Simulation summary

Q: What does DFT-HSE06 give for a complex of an As-on-Ga antisite and a missing Ga atom (As_Ga–V_Ga) in zinc-blende GaAs (charge 0, spin 1/2, about C1 symmetry, nucleus: As with 4 Ga at 2.46 to 2.48 Å, 4.06 Å from the atom with the most spin) (remark: probably depends on the cell's size; the isotropic part lacks core polarization; in a test radical the isotropic part was over 25% off the all-electron value)?
A: The isotropic hyperfine coupling to arsenic-75 is 16.4 MHz and the ⁷⁵As dipolar hyperfine coupling A_dip (A∥ = A_iso + 2A_dip) is 17.8 MHz.

Q: What does PBEsol on HSE06 geometries give for As on N's site next to As on N's site in wurtzite GaN (P63mc) (charge +1, spin 1/2, about Cs symmetry, nucleus: As with 4 Ga at 2.28 to 2.34 Å, part of the defect and with the most spin, mean of 2 alike) (remark: the isotropic part lacks core polarization; in a test radical the isotropic part was over 25% off the all-electron value)?
A: The isotropic hyperfine coupling to arsenic-75 is 121 MHz and the ⁷⁵As dipolar hyperfine coupling A_dip (A∥ = A_iso + 2A_dip) is 101 MHz.